{"formula": "Sc8Ag4Ga3Sn", "sg": "Pm-3m", "case": "neutral Ga vacancy", "xc": "PBEsol", "total magnetic moment change ΔM upon vacancy formation [Bohr magnetons]": 0.00}
{"formula": "Cs₉Ag₃As₂I₆", "sg": "R-3m, rhombohedral", "case": "neutral I vacancy defect (VI)", "xc": "r2SCAN+rVV10", "total magnetic moment change ΔM upon vacancy formation [Bohr magnetons]": 1}
{"formula": "Mg₂Cr₃N₅", "sg": "P6₃/mmc, hexagonal", "case": "neutral N vacancy defect (VN)", "xc": "r2SCAN", "total magnetic moment change ΔM upon vacancy formation [Bohr magnetons]": 0.00}
{"formula": "SmAgTe2", "sg": "Pnma", "case": "neutral Te vacancy", "xc": "r2SCAN+rVV10", "remark": "4f moments left out", "total magnetic moment change ΔM upon vacancy formation [Bohr magnetons]": 0.00}
{"formula": "Ag₄(SO₄)Te", "sg": "P2₁3, cubic", "case": "neutral Ag vacancy defect (VAg)", "xc": "r2SCAN", "total magnetic moment change ΔM upon vacancy formation [Bohr magnetons]": 0.90}
{"formula": "Th₇ZrN₈H₈", "sg": "F-43m, cubic", "case": "neutral N vacancy defect (VN)", "xc": "r2SCAN", "total magnetic moment change ΔM upon vacancy formation [Bohr magnetons]": 1}
{"formula": "Na₉Li₃BiNb₃O₁₆", "sg": "R3m, rhombohedral", "case": "neutral O vacancy defect (VO)", "xc": "r2SCAN", "total magnetic moment change ΔM upon vacancy formation [Bohr magnetons]": 0.00}
{"formula": "Tb3H5Se2", "sg": "P63/mmc", "case": "neutral Tb vacancy", "xc": "r2SCAN", "remark": "4f moments left out", "total magnetic moment change ΔM upon vacancy formation [Bohr magnetons]": 0.00}
{"formula": "Zr₁₅MoO₆N₁₈", "sg": "R3, rhombohedral", "case": "neutral N vacancy defect (VN)", "xc": "r2SCAN", "total magnetic moment change ΔM upon vacancy formation [Bohr magnetons]": 1}
{"formula": "BaCd₄Al₁₂Se₉S₁₂", "sg": "Pmn2₁, orthorhombic", "case": "neutral Cd vacancy defect (VCd)", "xc": "r2SCAN+rVV10", "total magnetic moment change ΔM upon vacancy formation [Bohr magnetons]": 0.00}
{"formula": "Co₂NiGa₃", "sg": "P-3m1, trigonal", "case": "neutral Ni vacancy defect (VNi)", "xc": "r2SCAN", "total magnetic moment change ΔM upon vacancy formation [Bohr magnetons]": -0.56}
{"formula": "LaY₅W₄Sb₂O₂₄", "sg": "P2, monoclinic", "case": "neutral W vacancy defect (VW)", "xc": "PBEsol", "total magnetic moment change ΔM upon vacancy formation [Bohr magnetons]": 0.00}